Calculated properties

Formula & Symmetry & System & Functional & Remark & Result \\
\hline
c-Si & - & substitutional Ga neighboring substitutional Ga (Ga_Si–Ga_Si), spin state with total moment 0 μB for defect charge 0 and 1 μB for defect charge -1 & DFT-HSE06 & - & transition level ε(0/-1) measured from the VBM 0.55 eV; transition level ε(0/-1) measured down from the CBM 0.59 eV \\
unpassivated (110) face of rutile-structured GeO2 & - & ordered monolayer of the amine C12H27N (R-NH2 → RNH2*, R = dodecyl), 2.8 × 10¹⁴ molecules/cm², 1 per cell & r2SCAN+rVV10 on rev-vdW-DF2 geometries & this kind of calculation missed its lab check; sensitive to the slab's thickness; such changes were mostly too negative & change in work function after coating, taken as the vacuum-level step with band bending neglected -2.82 eV \\
sinoite (Si2N2O) & - & substitutional B on the Si site neighboring a N-on-O antisite (B_Si–N_O), charge 0, spin 1, about C1 symmetry, nucleus: N with 1 B at 1.56 Å and 2 Si at 1.73 Å, 2.45 Å from the atom with the most spin & DFT-HSE06 & - & smallest-magnitude principal value of the ¹⁴N hyperfine tensor 5.10 MHz; ¹⁴N principal hyperfine coupling constant (middle by magnitude) 5.28 MHz; principal ¹⁴N hyperfine coupling constant of largest magnitude 15.0 MHz; part of the ¹⁴N hyperfine constant a_iso due to core-electron spin polarization -3.05 MHz \\
interstitial O near the a-ZrO2/a-Al2O3 interface & - & in a-Al2O3 2.7 Å from interface 1, nearest neighbours 1 Al + 1 O when q = +2, 2 Al + 1 Zr when q = -2 & HISS & one site in one model; the same calculation in HSE06 missed its lab check & defect level (+2/0) above EV of a-ZrO2 1.82 eV \\
m-HfO2 & - & substitutional C on the O site neighboring substitutional Ca on the Hf site (C_O–Ca_Hf), charge 0, spin 1, on the O site with 3 Hf at a mean 2.08 Å, about C1 symmetry, nucleus: Hf with 6 O at 2.02 to 2.28 Å and 1 C at 2.51 Å, 2.51 Å from the atom with the most spin & PBEsol on HSE06 geometries & the isotropic part lacks core polarization & isotropic hyperfine coupling constant of ¹⁷⁷Hf 44.8 MHz; axial part (A∥ − A_iso)/2 of the ¹⁷⁷Hf hyperfine tensor 4.52 MHz \\
the gas-phase protolysis InCl3 + PH3 → In(PH2)Cl2 + HCl & - & - & ωB97X-D3(BJ) & - & ΔSr(T = 298 K, P = 1 bar) 10.9 J/(mol K); ΔZPE of reaction -2.4 kJ mol⁻¹ \\
loss of one H atom from adsorbed CH2C to the Ir(100) surface, leaving CHC* and H* & - & - & harmonic transition-state theory on optB88-vdW//rev-vdW-DF2 & the same calculation in rev-vdW-DF2 missed its lab check on barriers & log10(kf/s⁻¹) at 200 °C 9.3; log10(kf/s⁻¹) at 300 °C 9.9; log10(kf/s⁻¹) at 400 °C 10.4; common logarithm of the rate constant of the back reaction in s⁻¹ per site, at 300 °C and unit coverages 6.2 \\
aqueous cleavage of the Si-Cl bond of Si(SiH3)3-Cl (a cluster model of silicon after a halogen's etch) by water (helped by F⁻) & - & direct reaction in 1 M etchant without forming an adduct, 3 extra explicit solvent waters & LC-ωPBE-D3(BJ)/SMD//B3LYP-D4 & this method missed its lab check; the change with temperature is unreliable; another of the molecules may react from a side branch more easily; rough, as its top isn't a saddle & log10 of the per-bond transition state theory rate in s⁻¹ at 80 °C in 1 M etchant 5.3 \\
an O vacancy with 2 N in place of 2 O beside it near the interface of amorphous HfO2 on amorphous Al2O3 & - & 0.1 Å into the amorphous Al2O3 from interface 1 & DFT-HSE06 & one site in one model & total spin magnetisation in charge state +3 1 Bohr magnetons; peak single-atom spin from Hirshfeld population analysis, on N, in the +3 charge state 0.63 Bohr magnetons \\
α-Al2O3 & - & substitutional Ta on the Al site (Ta_Al), overall spin moment 1 μB when the defect charge is -3, 0 μB when it is -4, metastable arrangement when it is -3 & DFT-r2SCAN & one charge is never the lowest (negative U); an unsure charge correction; this method missed its lab check & transition level ε(-3/-4) measured from the VBM 6.33 eV; transition level ε(-3/-4) measured down from the CBM 0.83 eV \\
Al & Fm-3m, no. 225 & Cu-S pair (Cu on Al's site and S off-centre on a vacant Al site), supercell size: 108 sites & PBEsol on rescaled r2SCAN geometries & the same calculation in r2SCAN missed its lab check on indium's pairs in Cu and Ag; may include binding to the vacancy beside S; may not be converged with the k-mesh & binding energy (most stable structure identified, positive for attraction and negative for repulsion) 0.088 eV \\
aqueous reaction Si(NH2)2(OH)-N(SiH3)2 + H2F3⁻ (Si–N scission, SiN_x cluster model) & - & explicit solvation by 3 further H2O, 1 mol dm⁻³ etchant, by an associative mechanism & ωB97M-V/SMD//B3LYP-D4 & this method missed its lab check; the change with temperature is unreliable; probably overstates the barrier, as another protonated group would leave first; ωB97M-V's Si-N barriers are far below those from measured etch rates & free energy of activation ΔG_act (80 °C, max. rise from reactants or any prior minimum) 80.9 kJ mol⁻¹; log10 of the per-bond transition state theory rate in s⁻¹ at 80 °C in 1 M etchant 0.9 \\
interstitial F near the a-HfO2/a-InGaZn4O7 interface & - & distance to interface 1 = 4.6 Å, in a-HfO2, CN(Hf) = 2 at q = +1, CN(Hf) = 3 at q = -1 & DFT-r2SCAN & one site in one model; shallow levels aren't counted; includes a wider rearrangement of the stack; its depth differs with its charge & thermodynamically stable charge state with EF at the valence band maximum of amorphous InGaZn4O7 1 e; thermodynamically stable charge state for EF at the a-InGaZn4O7 CBM -1 e \\
non-crystalline ZrO2 layer over a non-crystalline SiO2 underlayer & - & O atom (bonded to 2 Si at 1.62 to 1.63 Å and 1 Zr at 2.73 Å; 3.8 Å from the defect's centre; 0.7 Å into the amorphous SiO2 from the interface) at interstitial H (charge -1; 0.4 Å into the amorphous SiO2 from the interface) in a stack & r2SCAN ΔSCF on HSE06 geometries & atoms' shifts narrowly missed their lab check; one small model of the interface; includes a wider rearrangement of the stack; includes this model's interface dipole & O 1s binding energy shift relative to the average inside the defect-free amorphous ZrO2 1.64 eV \\
gas-phase reaction W(CH3)6 + HCl → W(CH3)5Cl + CH4 & - & - & r2SCAN-D4//ωB97X-D3(BJ) & the same calculation in ωB97M-V missed its lab check on activation energies & activation enthalpy ΔH‡ at 298 K for the singlet pathway from isolated reactants 21.0 kJ mol⁻¹ \\
regular Si-Si bond with added H and OH near the interface of SiO2 on Si(001) & - & depth in a-SiO2 = 0.2 Å, relative to interface 2 & DFT-HSE06 & one site in one model; its depth differs with its charge & total spin magnetisation in charge state 0 0.00 Bohr magnetons \\
fluorinated wurtzite ZnO(10-10), with 11.9 F per nm² & - & C atom (bonded to 2 H, O and C) of intact adsorbed EtOH, coverage 0.75 per nm² & r2SCAN ΔSCF on r2SCAN+rVV10 geometries & not checked against measurements; the surface is metastable, as it has a lower form & ΔBE C 1s vs. C bonded to 2 H, O and C in EtOH(g) 0.09 eV; initial-state part of the C 1s shift (relative to C bonded to 2 H, O and C in gaseous EtOH) 1.27 eV; final-state (screening) part of the C 1s shift (relative to C bonded to 2 H, O and C in gaseous EtOH) -1.18 eV \\
indium gallium zinc oxide (InGaZnO4) & P2/m, no. 10 & substitutional W on the In site neighboring a F interstitial defect (W_In–F_i), Ga and Zn ordered in rows, charge +1, spin 1/2, on the In site with 6 O at a mean 2.19 Å, about Cs symmetry, nucleus: Zn with 4 O at 1.96 to 2.05 Å, 3.52 Å from the atom with the most spin, mean of 2 alike & DFT-HSE06 & sensitive to the k-mesh & ⁶⁷Zn quadrupolar coupling constant CQ 11.1 MHz; quadrupole asymmetry parameter 0.22; spin-up minus spin-down electron count in the atom's Voronoi cell 0.001 electrons \\
non-crystalline In-Ga oxide of metal composition In:Ga = 1:1 & - & Ga atom (bonded to 4 O; 3.57 Å from the defect) at an O vacancy (charge 0; the missing O was bonded to 1 In and 2 Ga; nearest metals Ga at 1.5 Å, In at 1.6 Å, Ga at 2.6 Å, Ga at 3.3 Å and In at 3.4 Å) & DFT-r2SCAN & such values missed their lab check; a learned potential made the glass & NQCC C_Q for Ga-71 -20.2 MHz; η (EFG) 0.49 \\
amorphous In-Ga-Zn oxide (In:Ga:Zn = 4:1:1) & - & O atom (bonded to 1 In, 1 Ga and 1 Zn; 3.03 Å from the defect) at an O vacancy holding one H (charge -1; as H on metal; the missing O was bonded to 2 In, 1 Ga and 1 Zn; nearest metals Zn at 2.0 Å, In at 2.2 Å, In at 2.3 Å, Ga at 2.5 Å and Ga at 3.3 Å) & HSE06 on r2SCAN geometries & such values missed their lab check; a learned potential made the glass; it may ionize in a larger cell; metals trap two of the electrons, and in HSE06 such forms are almost never as stable as charge +1 & nuclear quadrupole coupling constant C_Q of ¹⁷O 4.78 MHz \\
pristine C54 TiSi2(001) & - & C atom (bonded to 3 H and N; C-N 1.45 Å; one of 4 alike) of intact adsorbed Sn(NMe2)4, at a coverage of 0.64/nm² & r2SCAN ΔSCF on r2SCAN+rVV10 geometries & not checked against measurements; the thin slab distorts; the surface is metastable, as it has a lower form; partly dissociated, with a bond stretched by over 18%; at best metastable, as a reacted form is lower; the hole is probably overscreened in this small cell; a charge-transfer final state, so the main line may lie higher & vacuum-referenced C 1s binding-energy shift (using the adsorbate-free surface work function) relative to C bonded to 3 H and N in gaseous Sn(NMe2)4 -1.38 eV; final-state (screening) part of the C 1s shift (relative to C bonded to 3 H and N in gaseous Sn(NMe2)4, after adding the adsorbate-free surface's work function) -1.50 eV \\
ordered In0.25Al0.75As & P-43m, no. 215 & substitutional Cr on the In site (Cr_In), alloy with ordered site occupancies & DFT-r2SCAN & - & nearest-neighbour distance dNN of Cr (neighbour: As), charge -2 2.52 Å; off-center distance of the Cr dopant, charge state -2 0.01 Å \\
α-cristobalite SiO2(101) with 4.9 single silanols per nm² & - & band of the twist of CH2 bonded to C and O (the lower in wavenumber of 2 such; one mode per cell) at the reacting site after the step O-HfCl3* + glycol → O-HfCl2(OCH2CH2OH)* + HCl (earlier: HfCl4 binds at O-H and loses Cl as HCl), 1.6 nm² cell & DFT-PBEsol & not checked against measurements; another conformer than in r2SCAN+rVV10; the product may have lower forms & surface-normal component of the infrared intensity per cell 0.2 km/mol \\
4H-SiC(0001) with a single hydrogen atom chemisorbed on each first-layer Si atom & - & etch step (*C)2SiF2 + HF(g) → (*C)SiF3 + *CH (HF breaking the Si-C back bond; once the site has reacted with 1 HF), supercell cross-section 0.98 nm² & r2SCAN+rVV10 & on the hexagonally stacked one of this polytype's two terraces; other bonds change too; charges from the smooth valence density & total Bader charge of the gas-derived atoms in the adsorbed product state -0.83 e \\